Al₅Ge (space group Cmmm) | DFT-r2SCAN | resistivity rise at 300 K 0.37 % per K | resistivity at 77 K 0.93 μΩ cm | resistivity of 8nm wire along best of three axes at 300 K 14 μΩ cm | current weighted mean free path at 300 K 11 nm | Drude lifetime at 300 K 7.0 fs | electronic thermal conductivity by Wiedemann Franz at 300 K 120 W/(m K)
InSbO4 (space group P21/c) | DFT-r2SCAN | rms displacement along one axis at 0 K (In) 0.033 Å | rms displacement along one axis at 0 K (Sb) 0.028 Å | rms displacement along one axis at 0 K (O) 0.054 Å
La6Ge3S14 (space group P3) | r2SCAN with spin–orbit coupling | undoped carriers of each sign (900 K) 3.3e+16 per cm³
ScCuS₂ (space group P3m1), electrons | r2SCAN with spin–orbit coupling (remark: The undoped crystal's own electrons and holes change the coefficient by 10 μV/K or more up to 10¹⁸ per cm³ at 900 K, and the second set's often at heavier doping and lower temperature too. Those values hang on the gap, and on giving electrons and holes the same relaxation time. r2SCAN usually makes a gap too narrow. HSE06 gives these bands a gap of 1.89 eV) | highest power factor over relaxation time (300 K) 15 ×10¹⁰ W/(m K² s) | highest power factor over relaxation time (600 K) 45 ×10¹⁰ W/(m K² s) | highest power factor over relaxation time (900 K) 78 ×10¹⁰ W/(m K² s)
inverse spinel Mn₂NiO₄ (space group Imma), at a temperature of 600 K | r2SCAN+U | cubic forces at classical thermal displacements percent of harmonic 23 | four phonon percent of heat carrying phonons scattering 7 | tunnelling percent of conductivity 6
CdCN2 (space group R-3m), electrons | r2SCAN with spin–orbit coupling | highest power factor over relaxation time (300 K) 13 ×10¹⁰ W/(m K² s) | highest power factor over relaxation time (600 K) 39 ×10¹⁰ W/(m K² s) | highest power factor over relaxation time (900 K) 71 ×10¹⁰ W/(m K² s)
K₂S (space group Fm3̄m), electrons | HSE06 with spin–orbit coupling | Seebeck coefficient at 600 K (doping 1e+18 per cm³) -456 μV/K | Seebeck coefficient at 600 K (doping 1e+19 per cm³) -262 μV/K | Seebeck coefficient at 600 K (doping 1e+20 per cm³) -99 μV/K
NbP₂S₈ (space group P4̄n2) | DFT-r2SCAN | vibrational free energy (50 K) 52 meV/atom | vibrational free energy (100 K) 49 meV/atom | vibrational free energy (200 K) 36 meV/atom | vibrational free energy (298 K) 13 meV/atom | vibrational free energy (600 K) -93 meV/atom | vibrational free energy (1000 K) -291 meV/atom